DFT results

Crystal & System & Functional & Remark & IR intensity per cell with the field normal to the surface [km/mol] \\
\hline
H-passivated Si(001)-2×1 & band of the twist of SiH2 bonded to two Si (2 modes per cell) at the reacting site before the step H* + H* → H2(g) (with one atom from each of two neighbouring top atoms that aren't dimerised (SiH-H and SiH-H); each site atom also has an outer H), cell area 2.4 nm² & r2SCAN+rVV10 & not checked against measurements & 0.0 \\
Ir(111), with a quarter layer of O in fcc hollows (2×2) & band of the antisymmetric Ru-C stretch of CH bonded to two C and Ru (4 modes per cell) at the reacting site after the step RuCp2 → C10H9Ru* + H* (RuCp2 dissociates at a C-H bond of a ring), 1.0 nm² cell & r2SCAN+rVV10 & not checked against measurements; the product may have lower forms & 13 \\
α-cristobalite SiO2(101) with 4.9 single silanols per nm² & band of the bend of OH bonded to Si (mixed with the Si-O stretch of OH bonded to Si; the higher in wavenumber of 2 such; one mode per cell) at the reacting site before the step O-HfCl3* + N2H4 → O-HfCl2(NHNH2)* + HCl (earlier: HfCl4 binds at O-H and loses Cl as HCl), 1.6 nm² cell & r2SCAN+rVV10 & not checked against measurements & 52 \\
amorphous InGaZnO4 with 6.9 OH per nm² & band of the antisymmetric Si-O stretch of O bonded to Ga and Si (mixed with the Ga-O stretch of O bonded to Ga and Si; one mode per cell) at the reacting site after the step O-H* + O-SiH3* → (O)2SiH2* + H2 (earlier: SiH3(NiPr2) binds at O-H and loses NiPr2 as HNiPr2), 1.2 nm² cell & rev-vdW-DF2 & not checked against measurements; one small patch, and a learned potential made the glass; the product may have lower forms & 0.0 \\
hydroxylated alpha-Al2O3 (0001) carrying 15.3 × 10¹⁴ bridging OH/cm² & band of the O-H stretch of hydrogen-bonded OH bonded to two Al (the lower in wavenumber of 2 such; one mode per cell) at the reacting site before the step O-H* + O-Hf(OH)3* → (O)2Hf(OH)2* + H2O (earlier: HfCl4 binds at O-H and loses Cl as HCl, then H2O replaces the grafted group's Cl with OH, releasing HCl (three times)), cell area 1.4 nm² & rev-vdW-DF2 & not checked against measurements & 120 \\
clean Ru(0001) & band of the symmetric N-H stretch of NH2 bonded to two Ru (2 modes per cell) at the reacting site after the step N2H4 → NH2* + NH2* (N2H4 dissociates at its N-N bond), cell area 1.0 nm² & DFT (PBEsol) & not checked against measurements; the product may have lower forms & 1.3 \\
hydroxylated m-HfO2(-111) (2.3 terminal OH and 2.3 μ-OH per nm²) & band of the bend of OH bonded to Hf (one mode per cell) at the reacting site before the step OH* + MeSO3H → O3SMe* + H2O, cell area 1.3 nm² & rev-vdW-DF2 & not checked against measurements & 23 \\
β-Si3N4(0001) surface terminated with 6.0 NH2 and 6.0 NH per nm² & band of the scissor of NH2 bonded to Si (one mode per cell) at the reacting site before the step N-H* + B2H6 → N-B2H5* + H2, cell area 1.5 nm² & DFT (PBEsol) & not checked against measurements & 29 \\